formula & symmetry & case & theory & remark & result \\
\hline
gaseous SiOF & - & name: fluorooxosilicon & ωB97M-V//ωB97X-D3(BJ) & - & Si 3s contribution to the orbital from which the electron is removed in vertical ionisation 42 %; O 2p contribution to the orbital from which the electron is removed in vertical ionisation 26 %; Si 3p contribution to the orbital from which the electron is removed in vertical ionisation 18 %; F 2p contribution to the orbital from which the electron is removed in vertical ionisation 8 %; fraction of the orbital vacated by vertical ionization not spanned by the occupied free-atom shells 5 %; root-mean-square orbital radius r_rms of the electron removed by vertical ionization 1.5 Å \\
Hf0.5Zr0.5O2 with the monoclinic P21/c structure, Ba acceptors on 3.12% of the cation sublattice, O-site vacancies (1.56%) providing charge compensation & - & epitaxially strained to the (111) plane of the polar phase at +2% biaxial strain, in its own lowest-energy orientation, single Zr16Hf15BaO63 SQS & r2SCAN+rVV10 & - & O effective coordination number 3.3; average bond length of O 2.129 Å \\
reaction Ti(N(CH3)2)2(NH3)Cl2* → Ti(N(CH3)2)2Cl2* + NH3* on N/Ti-terminated TiN(100) & - & - & rev-vdW-DF2 & this method puts whole depositions too far uphill & ΔE of reaction with adsorbates at infinite separation 0.05 eV \\
Nb substituting for Zr in free-standing monolayer 1T-ZrS2 & - & - & HSE & such values missed their lab check & (1−/2−) charge transition level above the VBM 2.33 eV; (1−/2−) charge transition level below the CBM -0.28 eV; position of the -1/-2 defect transition level relative to E_vac -4.78 eV \\
gas-phase ion-pair formation e⁻ + CH2OMe → OCH3⁺ (rearranged) + CH2⁻ + e⁻ & - & parent molecule: methoxymethyl radical & ωB97M-V//ωB97X-D3(BJ) & not checked against measurements & thermochemical reaction threshold ΔE(0 K) 10.67 eV \\
transition state for the protolysis reaction TaF5 + (CH3)3CNH2 → Ta((CH3)3CNH)F4 + HF in the gas phase & - & singlet pathway & ωB97X-D3(BJ) & - & breaking Ta–F bond length 2.45 Å; Mayer bond order for the Ta-F bond being cleaved 0.19; breaking H–N bond length 3.01 Å; Mayer bond order for the H-N bond being cleaved 0.00; length of the developing tantalum–nitrogen bond 1.98 Å; Mayer bond order of the forming Ta-N bond 1.24 \\
amorphous Ga-Zn oxide (Ga:Zn = 5:1) & - & Ga atom (bonded to 4 O; 3.66 Å from the defect) at an O vacancy (charge 0; the missing O was bonded to 3 Ga; nearest metals Ga at 1.6 Å, Ga at 1.6 Å, Ga at 2.3 Å, Ga at 3.3 Å and Ga at 3.7 Å) & r²SCAN & such values missed their lab check; a learned potential made the glass; the sign means little, as η is near 1 & ⁷¹Ga quadrupole coupling C_Q (eQV_zz/h) -16.1 MHz; EFG asymmetry parameter η 0.96 \\
clean Mo(110) & - & O atom (in Cl3MoO; bonded to Mo) of the adsorbed product of the step MoOCl4 → MoOCl3* + Cl*, at a coverage of 0.89/nm² & r2SCAN on r2SCAN+rVV10 geometries & the product may have lower forms & Bader charge on O in the ground state -0.80 e; Bader charge of O with the core hole (hole charge included) -0.61 e; Bader electron gain ΔN of the adsorbate in response to core ionization (overestimates the transferred charge) 0.98 \\
gaseous CF3CO & - & name: trifluoroacetyl radical & binary-encounter-Bethe (BEB) theory on Hartree-Fock orbitals with an ωB97M-V threshold & not checked against measurements & k_ion (Maxwellian electrons, kBT = 2 eV) 4.3e-17 m³/s; k_ion (Maxwellian electrons, kBT = 3 eV) 3.8e-16 m³/s; k_ion (Maxwellian electrons, kBT = 5 eV) 3.3e-15 m³/s; k_ion (Maxwellian electrons, kBT = 10 eV) 2.5e-14 m³/s \\
organosilicate glass (SiCOH) with one methyl group to three Si (modelled as Si30C10O55H30) & - & reaction Si-O + H2 → Si-H + H-O of one molecule with one Si-O bond, at one 1.61 Å bond picked as typical, with the attacked Si bonded to 4 O, and the leaving O to 2 Si at an angle of 142° to the bond, with the molecule beside it, before it reacts & r2SCAN+rVV10 & the glass is a bond-switching model & distance between the attacked Si and the leaving O 1.61 Å; Si–H attack distance (target atom to the attacking atom of the molecule) 6.74 Å; distance between the attacking H of the molecule and the transferred H 0.75 Å; O(leaving)–H(transferred) distance 6.53 Å \\
amorphous In-Ga-Zn oxide (In:Ga:Zn = 2:1:1) & - & H atom (neighbours Zn at 1.70 Å (which has 4 O), In at 1.82 Å (5 O); nearest O at 2.62 and 2.65 Å) at an O vacancy holding one H (charge +1; as H on metal; the missing O was bonded to 1 In, 1 Ga and 2 Zn; nearest metals In at 1.9 Å, Zn at 2.0 Å, Zn at 2.1 Å, Ga at 2.2 Å and Ga at 3.6 Å) & HSE06 on r2SCAN geometries & such values missed their lab check, which had only other elements; a learned potential made the glass & ²H quadrupole coupling constant C_Q 0.087 MHz; EFG asymmetry parameter η 0.02 \\
aqueous [FeBr(H2O)5]²⁺ & - & octahedral, sextet & ωB97M-V/SMD//B3LYP-D4 with no outer waters & - & IAO partial charge of Fe 1.86 e; intrinsic atomic orbital (IAO) partial charge of the Br ligand -0.55 e; mean IAO partial charge on the H₂O ligands 0.14 e; IAO charge on the most positive H 0.452 e; Fe atomic spin density 4.31 \\
isolated neutral Te–Te diatomic system & - & lowest-lying electronic state obtained & scalar-relativistic r2SCAN & - & highest occupied molecular orbital (HOMO) energy at r = 0.8 Å -2.92 eV; highest occupied molecular orbital (HOMO) energy at r = 0.9 Å -2.65 eV; highest occupied molecular orbital (HOMO) energy at r = 1 Å -2.99 eV; highest occupied molecular orbital (HOMO) energy at r = 1.1 Å -3.28 eV; highest occupied molecular orbital (HOMO) energy at r = 1.2 Å -3.52 eV; highest occupied molecular orbital (HOMO) energy at r = 1.3 Å -3.72 eV \\
gas-phase dissociative ionization e⁻ + SiMe2(OH) → SiMe2⁺ + OH + 2 e⁻ & - & - & CCSD(T)//ωB97X-D3(BJ) & not checked against measurements & thermochemical reaction threshold ΔE(0 K) 12.13 eV \\
Al3Sc (scandium trialuminide) & Pm-3m, #221 & Cl at an interstitial site, preferred site, Cl with 4 Al and 2 Sc as neighbors, host Al displaced from regular lattice positions & r²SCAN & - & Cl Bader charge -1.35 e; Bader atomic volume of chlorine 19.7 Å^3 \\
CH3(ads) on Ru(10-15) & - & - & r2SCAN+rVV10//rev-vdW-DF2 & the same calculation in rev-vdW-DF2 missed its lab check & adsorption energy (negative values indicate binding) -2.60 eV; E_f (vs. CH4(g), H2(g)) -0.26 eV \\
fluorinated α-Al2O3(0001) with 10.2 F/nm² & - & ligand transfer F* + Hhfac → hfac* + HF, which hands hfac to a top Al atom (originally bonded to 2 O and 2 F), cell area 1.37 nm² & r2SCAN+rVV10 & not checked against measurements; the starting site has a lower form & E_ads before reaction (negative = bound) -1.37 eV; ΔE_rxn (separated reactants → separated products) -0.68 eV; reaction energy before product desorption, relative to the separated reactants -0.98 eV; E_des of the gaseous product 0.30 eV \\
polar orthorhombic (Pca21) HfO2 with Nd on 6.25% of the cation sites and compensating vacancies on 1.56% of the O sites & - & (111) film at -2% biaxial strain, one quasi-random Hf30Nd2O63 cell, single domain, axis 1 the long one and 3 along the polarization as counted from fluorite & r²SCAN & not checked against measurements & effective piezoelectric coefficient d33,f of a clamped film along the film normal -4.41 pm/V \\
N_O defect in a-Ga-Zn-O (Ga/Zn = 1/5) & - & O site, host d(O–Zn) = 1.85, 1.94, 2.02, 2.44 Å, EF = E_CBM, μ = ½E(N2) and ½E(O2) & HSE06 (relaxed in HSE06) & a learned potential made the glass; not checked against measurements, and a related check on crystals missed; one site in one model; includes a lasting rearrangement of the glass & defect formation energy E^f[X^q] for q = 0 4.17 eV; defect formation energy E^f[X^q] for q = -1 3.24 eV \\
wurtzite Al0.75Sc0.25N with 4.17% Si on the cation sublattice and 4.17% C on the anion sublattice & - & σ = 0, single SQS configuration, Al34Sc12Si2C2N46 & LDA & not checked against measurements & lattice constant a 3.205 Å; cell length c 4.929 Å \\
H2S adsorbed on the clean TiC(100) surface & - & coverage 0.82 × 10¹⁴ cm⁻², molecular state & r2SCAN+rVV10 & at best metastable, as a reacted form is lower in r2SCAN+rVV10 & closest bonding distance of adsorbate S to surface Ti 2.73 Å; largest change in S-H bond length on adsorption 0.005 Å \\
CH2N(ads) on Cu(111) & - & - & RPBE//rev-vdW-DF2 & the same calculation in rev-vdW-DF2 missed its lab check & energy of formation from CH4(g), NH3(g) and H2(g) 2.79 eV \\
Ba-doped SrTiO3 perovskite (1 Ba replacing Sr per 4 f.u.) & - & (111) film at -2% biaxial strain, space group Pm, pseudocubic axes a ≤ b ≤ c, single domain at 0 K and fixed strain & GGA-PBEsol & the same calculation in r2SCAN+rVV10 missed its lab check; functionals disagree on how polar it is; for one orientation of the dopants; the cell is polar, so this may be a frozen ferroelectric's response; omits the quantum motion that keeps real SrTiO3 non-polar & smallest eigenvalue of the static dielectric tensor 199; median eigenvalue of the static permittivity tensor εs 210; static relative permittivity εr (maximum principal value) 256 \\
fragmentation of surface-bound SiCl3N(CH3)2 into surface-bound N(CH3)2 and SiCl3 on the silicon-terminated (10-11) face of MoSi2 in its hexagonal form & - & - & rev-vdW-DF2 & this method missed its lab check & forward activation barrier from the adsorbed reactant 1.03 eV; ETS relative to the gas-phase reactant 0.37 eV \\